Within hybrid DFT (HSE06), C₁₅Hf₂Nb₁₆ (C2/m) (middle impurity pair) (remark: doubtful: it includes the strain energy of another functional's geometry) is found to have an interaction energy of the pair (negative for attraction) of 0.034 eV. C₅PtTi₇ (R-3m) (middle impurity pair) was studied in PET-OMat-S (machine-learned potential), where its interaction energy of the pair (negative for attraction) equals -0.179 eV. Au₂Cu₁₆Pt₃Zn₃ (P1) (close dopant pair) was studied in DFT (r2SCAN) (remark: doubtful: the reference from which the result counts may be unsound), where its interaction energy of the pair (negative for attraction) equals 0.032 eV. Within r²SCAN+rVV10, NiP₇Zn₄ (P1) (close dopant pair) (remark: doubtful: the reference from which the result counts may be unsound) is found to have an interaction energy of the pair (negative for attraction) of -1.740 eV. PdW₁₅ (Cmmm) (middle impurity pair) was studied in EAM (force field), where its interaction energy of the pair (negative for attraction) equals 0.014 eV. Within r²SCAN+SOC, Cu₄Hg₂ISn₂Te₇ (P1) (middle impurity pair) (remark: doubtful: it includes the strain energy of another functional's geometry) is found to have an interaction energy of the pair (negative for attraction) of -0.163 eV. Au₃Cu₂Pd₂₂Y₉ (P1) (middle impurity pair) was studied in SG4 (remark: doubtful: it includes the strain energy of another functional's geometry), where its interaction energy of the pair (negative for attraction) equals 0.032 eV. Within rVV10, CdS₁₂Ta₅ (P3) (far configuration) (remark: doubtful: the cells may differ in a second way, such as a distortion that only some of them made, so their differences needn't come from the stated change) is found to have an interaction energy of the pair (negative for attraction) of -1.095 eV. Within DFT (r2SCAN), Ca6Ag5PdAl9 (P-1) (middle pair) (remark: doubtful) is found to have an interaction energy of the pair (negative for attraction) of -0.116 eV. Ag₄Cd₂SeSn₂Te₇ (Cm) (middle impurity pair) was studied in revPBE0 (remark: doubtful: it includes the strain energy of another functional's geometry), where its interaction energy of the pair (negative for attraction) equals -0.004 eV. Ga6Al9As2P10Sb3 (C2) (middle pair) was studied in GFN1-xTB (tight binding), where its interaction energy of the pair (negative for attraction) equals 0.142 eV. PPd₆S₇Y₂ (R3) (far configuration) was studied in PET-OMat-S (machine-learned potential), where its interaction energy of the pair (negative for attraction) equals 0.015 eV. Within SG4, As₅Ga₈GePSb (P1) (middle impurity pair) (remark: doubtful: it includes the strain energy of another functional's geometry) is found to have an interaction energy of the pair (negative for attraction) of 0.060 eV. Mg₃Pb₁₂S₁₀Se₃Te₂ (Cm) (middle impurity pair) was studied in MACE-MPA-0 (machine-learned potential), where its interaction energy of the pair (negative for attraction) equals -0.049 eV. Within r²SCAN+SOC, Co₁₂GaSi₆Zr₂ (Pm) (far configuration) (remark: doubtful: it includes the strain energy of another functional's geometry) is found to have an interaction energy of the pair (negative for attraction) of 0.589 eV. Within r²SCAN+rVV10, Ga13Pb2Al10N25 (P1) (far pair) (remark: doubtful: the reference from which the result counts may be unsound) is found to have an interaction energy of the pair (negative for attraction) of -0.189 eV.